Simulation summary

According to GGA-PBEsol, monoclinic Cl4 In2 Rb1 Tl1 [P2/m, no. 10] has a θ_D from the mean sound velocity of 134.0 K.